[r2SCAN+rVV10] Ag3S4V (P-43m): electrons per atom (filled shells, Ag 4d) = 9.7, band centre from the valence band top (filled shells, Ag 4d) = -4.07 eV, electrons per atom (filled shells, V 3d) = 3.8, band centre from the valence band top (filled shells, V 3d) = -3.17 eV, electrons per atom (filled shells, S 3p) = 4.7, band centre from the valence band top (filled shells, S 3p) = -3.45 eV
[r2SCAN+U] AmO4U (R-3m): sizes of spin moments (with spin-orbit coupling, U) = 0.92 μB, sizes of spin moments (with spin-orbit coupling, Am) = 5.24 μB, net spin moment (with spin-orbit coupling) = 6.76 μB per formula unit
[r2SCAN+rVV10] AsSeSi2Th4 (I4/mmm): states at Fermi level with spin-orbit coupling = 0.58 per eV per atom
[r2SCAN + SOC] Ag3CrO8P2 (C2/m): magnetic anisotropy constant = 0.035 MJ/m³, magnetic anisotropy energy = 0.036 meV per magnetic atom
[DFT-r2SCAN] Ba2Cu3P4 (Ibam): reflectance (450 nm) = 39 %, reflectance (550 nm) = 39 %, reflectance (633 nm) = 37 %, reflectance (650 nm) = 37 %
[r2SCAN+rVV10] Rb2KCaCl5 (Immm): electron density of states mass = 0.49 m_e, effective density of conduction states at 300 K = 8.7e+18 per cm³, distance to the next conduction band = 1.15 eV, hole mass = 2.4 m_e, hole density of states mass = 9.0 m_e, effective density of valence states at 300 K = 6.8e+20 per cm³
[DFT-r2SCAN] Cl2O5Ra3Y2 (I4/mmm): hole mass (in the ab plane) = 1.8 m_e
[r2SCAN + SOC] CsSrIrH6 (P312): valence spin splitting = 43 meV, valence spin splitting coefficient α = 0.13 eV Å, conduction spin splitting = 0.00 meV